Simulation summary

optB88-vdW//rev-vdW-DF2 predicts that the elementary step C2H6_ad → 2 CH3_ad on Al-terminated Al3Ti(110) (remark: not checked against measurements) has a reaction energy (each species adsorbed separately) of 0.46 eV. GGA-PBEsol gives ZrO2 (polar orthorhombic Pca2₁) doped with Y on 6.25% of the cation sublattice and charge-balanced by vacancies on 1.56% of O sites (ε = +2% (biaxial), (111) film, Zr30Y2O63 SQS supercell, uniform P reversal, spacer and polar layers trading places) (remark: the same calculation in r2SCAN+rVV10 missed its lab check; real films switch at far lower fields) an intrinsic coercive field from the path's steepest slope (forward) of 4.9 MV/cm and an intrinsic coercive field from the path's steepest slope (backward) of 2.8 MV/cm. HSE06 at r2SCAN's lattice predicts that the Lu_{Hf}–C_{O} center in monoclinic HfO2 in P2_1/c, #14 (charge 0, at a 3-fold site of O, C1 symmetry, local vibrational mode: the only one) (remark: its lab check passed, but had no case like this) has a harmonic wavenumber of 913 cm-1. r2SCAN+rVV10 predicts that Lu-substituted wurtzite GaN (16.7% cation-site substitution) ((0001) growth plane, -1% biaxial strain, disorder represented by a single quasi-random Ga40Lu8N48 supercell) has a mean Born effective charge of Ga (perpendicular to c) of 2.66 e, a mean Born effective charge of Ga (along c) of 2.78 e, a mean Born effective charge of Lu (perpendicular to c) of 2.86 e, a mean Born effective charge of Lu (along c) of 3.13 e, a mean Born effective charge of N (perpendicular to c) of -2.69 e and a mean Born effective charge of N (along c) of -2.84 e.